DFT results

According to r2SCAN, YCoGe (Pnma) has a net moment of 0.00 μB per atom.
At the PBEsol level, BaPd2Sn (Pmmn) shows a bulk modulus of 53 GPa.